| formula | symmetry | case | functional | remark | result |
|---|---|---|---|---|---|
| indium gallium oxide (amorphous, 1 In per 1 Ga) | - | O atom (bonded to 2 In and 1 Ga; 2.69 Å from the defect) at an O vacancy holding one H (charge -1; as H on metal; the missing O was bonded to 2 In and 2 Ga; nearest metals Ga at 1.9 Å, In at 2.1 Å, In at 2.2 Å, Ga at 2.3 Å and Ga at 3.6 Å) | LAK on r²SCAN geometries | such values missed their lab check; a learned potential made the glass; metals trap two of the electrons, and in HSE06 such forms are almost never as stable as charge +1; the sign means little, as η is near 1 | C_Q(¹⁷O) 3.35 MHz |
| aqueous In(OH)<sub>2</sub>(H<sub>2</sub>O)-AsH<sub>2</sub> + HF reaction (In–As cleavage, InAs cluster model) | - | no further explicit waters, etchant at 1 mol/L, a second alternative to the lowest path found, a path on which the metal first binds the new group | ωB97M-V/SMD//B3LYP-D4 | this method missed its lab check; the metal has fewer neighbors than in many solids, so may react far more easily than its film; the metal may hold too few waters; ωB97M-V's barriers on metals are below measured ones | activation free energy at 25 °C (largest rise from the reactants or any earlier minimum) 123.9 kJ/mol |
| Hf(NEtMe)4 adsorbed on Si(111), with one Cl on each top Si atom | - | intact molecule, surface coverage 0.65 nm^-2 | r²SCAN+rVV10 | the gap nearly closes, so it's sensitive to the cell and method | distortion energy of the surface on adsorption 0.01 eV; adsorbate deformation energy 0.06 eV; E<sub>int</sub> between the deformed adsorbate and surface -0.72 eV; nonlocal correlation contribution to the adsorption energy (dispersion) -0.55 eV |
| indium gallium oxide (amorphous, 1 In per 2 Ga) | - | Ga atom (bonded to 4 O at 1.85 to 1.88 Å) (the higher in coupling of 2 such), pristine, quenched model 3 | r²SCAN with semicore states | such values missed their lab check; a learned potential made the glass | ⁷¹Ga quadrupole coupling C_Q (eQV_zz/h) 18.4 MHz |
| beta-Ga<sub>2</sub>O<sub>3</sub> (C2/m) containing 1.6×10²¹ manganese atoms per cubic centimeter in place of 4.17% of its gallium atoms | - | ordered neutral dopant array, site with 6 oxygen neighbours, undoped r2SCAN cell, site symmetry m | r2SCAN | not checked against measurements; another form is close in energy, and other methods may prefer it | ⟨d<sub>NN</sub>⟩ around Mn 2.020 Å; smallest first-neighbour distance around manganese 1.898 Å; largest distance from Mn to a nearest neighbor 2.138 Å; off-site displacement of the manganese atom 0.02 Å; total magnetization per dopant atom 4 Bohr magnetons; mean undoped-host bond length at the substitution site 1.998 Å |
| bare Rh(111) | - | band of the in-plane vibration of H bonded to three Rh (the lower in wavenumber of 2 such; one mode per cell) at the reacting site before the step Me* + H* → CH4 (earlier: CH4 dissociates at a bond to H), 1.0 nm² cell | r²SCAN+rVV10 | such values missed their lab check in r2SCAN+rVV10 | vibrational frequency in the harmonic approximation 757 cm^-1; harmonic band position after H → D exchange 538 cm^-1 |
| hexagonal titanium | P6<sub>3</sub>/mmc, #194 | Mo_Ti at the unstable stacking fault along the 1/3[-12-10] slip path on (10-10) | PBEsol on r²SCAN geometries | not checked against measurements | segregation energy at the site closest to the fault plane (negative = bound) -0.355 eV; minimum segregation energy among sites near the fault, negative if attractive -0.381 eV |
| GaP (F-43m) with Ge replacing 1.56% of the P atoms (3.9×10²⁰ cm⁻³) | - | neutral dopants in a periodic supercell, undoped r2SCAN lattice parameters, without SOC | r2SCAN | the same calculation in HSE06 missed its lab check | calculated Δ(E<sub>C</sub> − E<sub>V</sub>) of the pristine host with the same density p of jellium-compensated holes 0.012 eV; optical mass of the pristine host at the same hole density with compensating jellium 0.441 mₑ; unscreened intraband plasma energy ħω_p of the undoped host cell charged with an equal number of holes in jellium 1.10 eV |
| a free-standing (-111) film of 6 cation layers cut from monoclinic (P21/c) Hf0.5Zr0.5O2 | - | Hf and Zr in alternate planes, bare, doped with 1 Ca for Hf and 1 O vacancy per 44 Å² cell, dopants in the outermost cation layer | one-shot HSE06 on r²SCAN+rVV10 orbitals and geometries | the same calculation in r2SCAN+rVV10 missed its lab check | ΔE<sub>seg</sub>(Ca) relative to the middle of the film, < 0 if favorable -2.056 eV per Ca |
| SiF<sub>2</sub>CH<sub>3</sub>* → SiFCH<sub>3</sub>* + F* elementary reaction on Si-terminated ZrSi<sub>2</sub> ((021) facet, axes c < a < b) | - | - | optB88-vdW//rev-vdW-DF2 | not checked against measurements | reaction energy with each species adsorbed separately 0.17 eV |
| reaction Ru(dmbd)(CO)3* → Ru(CO)3* + dmbd* on Al-terminated RuAl(100) precovered with 22.3 Ru per nm² | - | 1.61 nm² cell, dmbd: 2,3-dimethylbutadiene | rev-vdW-DF2 | this method missed its lab check on clean surfaces' barriers; the surface itself rearranges; the layer rearranges into a higher form than its reference, and a lower one may exist; the search may have missed a lower arrangement of the layer; no saddle was found on the path | E<sub>max</sub> of the proposed path vs. gas-phase reactant -5.29 eV |
| O-deficient, Ba-doped monoclinic ZrO<sub>2</sub> (P21/c), 6.25% of cation sites holding Ba and 3.12% of O sites empty for charge neutrality | - | film constrained in plane to the (111) net of the polar phase, biaxially strained by +2%, own lowest-energy orientation, alloy modeled by one Zr<sub>30</sub>Ba<sub>2</sub>O<sub>62</sub> SQS | r²SCAN+rVV10 | - | mean interatomic distance from Ba to its bonded neighbors 2.605 Å |
| m-hafnia | - | Nb<sub>Hf</sub>–N<sub>i</sub>, ground-state configuration in each charge state | HSE06 | not checked against measurements | thermodynamic transition level ε(+2/0) relative to the valence band maximum at a hydrostatic volumetric strain of -1.5% 2.259 eV; thermodynamic transition level ε(+2/0) relative to the valence band maximum at a hydrostatic volumetric strain of +1.5% 2.203 eV; ε(+2/0) − E<sub>VBM</sub> at -2% biaxial (001) strain 2.148 eV; ε(+2/0) − E<sub>VBM</sub> at +2% biaxial (001) strain 2.332 eV; (+2/0) charge transition level above the VBM at -1% strain under uniaxial stress along [100] 2.257 eV; (+2/0) charge transition level above the VBM at +1% strain under uniaxial stress along [100] 2.186 eV |
| NH<sub>3</sub>* → NH<sub>2</sub>* + H* on Ru(10-15) precovered with 2.2 tmm nm⁻² | - | 1.35 nm² cell, tmm: trimethylenemethane | RPBE//rev-vdW-DF2 | the layer has a lower arrangement that the search missed; counts from the reactant's rearranged layer; the top may be too high, as its layer is in a higher form than the reactant's; the search may have missed a lower arrangement of the layer | transition-state energy relative to that on the clean surface, both referenced to the gas phase 0.05 eV |
| reaction Zn(C2H5)2* → Zn(C2H5)* + C2H5* on Ir(111) precovered with 1.9 hfac per nm² | - | 1.61 nm² cell, hfac: hexafluoroacetylacetonate | rev-vdW-DF2 | further bonds break past the saddle | Zn-C bond length in the transition state (breaking bond) 2.48 Å; magnitude of the imaginary frequency at the transition state in the rigid-slab approximation 36 cm^-1; Bader charge on the adsorbate in the transition state (net) 0.47 e; zero-point energy correction to the forward activation energy -0.01 eV |
| zinc-blende silicon carbide | - | P<sub>Si</sub>–V<sub>Si</sub>, ground-state configuration in each charge state | HSE06 | not checked against measurements | V<sub>rel</sub> (q = -1, E<sub>F</sub> = VBM) -0.2 Å3; charge-state -1 relaxation volume, Fermi level pinned to the conduction band edge 0.2 Å3; minimum dE_f/dε over defect orientations for biaxial tensile strain in the (001) plane, q = -1, E<sub>F</sub> at the VBM -27 meV/%; max. slope of formation energy vs. (001) biaxial tensile strain across orientational variants of the defect, q = -1, E<sub>F</sub> = VBM 19 meV/%; strain derivative of the defect formation energy for uniaxial stress along [110] (tensile strain positive), charge state -1, E<sub>F</sub> at the VBM, minimum over defect orientations -48 meV/%; max ∂E<sub>form</sub>/∂ε for [110] uniaxial stress, tension positive, maximum taken over orientations, charge state q = -1, ε<sub>F</sub> = VBM 31 meV/% |
| gallium(III) arsenide | - | W<sub>i</sub>, charge +1, spin 1/2, about C3v symmetry, nucleus: Ga with 4 As at 2.44 to 2.46 Å, 4.73 Å from the atom with the most spin, mean of 3 alike | HSE06 | - | net spin within the atom's Voronoi cell 0.004 electrons; s-projected spin magnetization within the atom's PAW sphere 0.001 electrons; p-orbital spin population in the atom's PAW sphere 0.003 electrons |
| zinc-blende boron nitride | - | O<sub>N</sub>–H<sub>i</sub>, charge +1, spin 1/2, about C3v symmetry, nucleus: B with 4 N at 1.55 to 1.59 Å, 2.68 Å from the atom with the most spin, mean of 6 alike | HSE06 | this charge is never the stable one; in a test radical the isotropic part was over 25% off the all-electron value | boron-11 hyperfine tensor eigenvalue closest to zero 1.40 MHz; intermediate-magnitude principal value of the ¹¹B hyperfine tensor 1.53 MHz; ¹¹B principal hyperfine component A<sub>zz</sub> (largest in magnitude) 4.69 MHz; core contribution to A<sub>iso</sub>(¹¹B) -0.18 MHz |
| amorphous InGaZnO<sub>4</sub> surface at a coverage of 6.9 OH per nm² | - | C atom (bonded to 3 H and N; C-N 1.48 Å; one of 2 alike) of intact adsorbed Hf(NEtMe)4, surface concentration Γ = 0.43 nm⁻² | PBEsol ΔSCF on r²SCAN+rVV10 geometries | not checked against measurements; one small patch, and a learned potential made the glass; the surface is metastable, as it has a lower form; at best metastable, as a reacted form is lower | core-level C 1s binding-energy shift relative to C bonded to 3 H and N in gaseous Hf(NEtMe)4, a mean over 4 such atoms -0.38 eV |
| hexagonal molybdenum phosphide | P-6m2, #187 | unsupported (11-20) film with a thickness of 0.65 nm, made, 4 atomic layers thick, top surface covered by an ordered hydrogen overlayer at 5.6 atoms nm⁻² | RPBE on rescaled r²SCAN geometries | not checked against measurements | hydrogen adsorption energy ΔE<sub>ads</sub> per adatom (referenced to ½ H<sub>2</sub>, negative if favorable, without zero-point correction) -0.40 eV |
| β-gallium(III) oxide | - | Pb<sub>Ga</sub>, gallium site having 6 oxygen neighbours, mean distance 2.00 Å, excess of spin-up over spin-down worth 1 μB at charge 0 and 0 μB at charge -1 | HSE06 + one-dimensional multiphonon theory | one charge is never the lowest (negative U); such values missed their lab check badly, and real capture can be far faster | σ<sub>n</sub>(T = 300 K) for direct multiphonon capture of an electron at a defect of charge 0 1.5e-13 cm²; σ<sub>n</sub>(T = 150 K) for direct multiphonon capture of an electron at a defect of charge 0 2.4e-13 cm²; σ<sub>n</sub>(T = 450 K) for direct multiphonon capture of an electron at a defect of charge 0 1.1e-13 cm²; nonradiative electron capture coefficient at 300 K, direct multiphonon emission, for a center initially in charge state 0 3.4e-06 cm³/s; apparent activation energy for thermally activated electron capture, from σ<sub>n</sub>(T) near 300 K, capture at charge 0 -0.02 eV |
| triclinic Ge4 S1 Se3 | P-1, #2 | Al<sub>Ge</sub>, chemically ordered alloy, 2i lattice site, coordination shell of 1 S and 2 Se with mean radius 2.53 Å | DD-RSH-CAM | a charge may not be stable; this method missed its lab check on levels | E<sub>ZPL</sub> (hole capture, initial charge -1) 0.72 eV; Franck–Condon relaxation energy on hole trapping by the -1 charge state 0.41 eV; classical hole capture barrier (q = -1) 0.05 eV |
| Ti on the Si site at the (111) twin boundary in MnP-type NiSi | - | one impurity atom per 1.14 nm² | r2SCAN | not checked against measurements | impurity segregation energy at the most favourable site with respect to a substitutional lattice site in bulk NiSi (negative = exothermic) -0.43 eV |
| a free-standing (001) film of 6 cation layers cut from tetragonal (P42/nmc) Hf0.5Zr0.5O2 | - | indexed on a 3.6 × 3.6 × 5.2 Å cell, Hf and Zr in alternate planes, with 4 H2O taken up on each face per 26 Å² cell | HSE06 on r²SCAN+rVV10 geometries | not checked against measurements; it may have no barrier to the lower form; only metastable | energy with respect to the bulk monoclinic (P21/c) phase and isolated H<sub>2</sub>O at 0 K -2.1 meV per cation |